Simulation summary

At the DFT (r2SCAN) level, Ti$_3$IrO [Cmcm, orthorhombic] shows a bulk modulus of 207 GPa.
According to hybrid DFT (HSE06), Ag$_2$CdSiO$_4$ [I-4, tetragonal] has a theoretical band gap of 1.59 eV.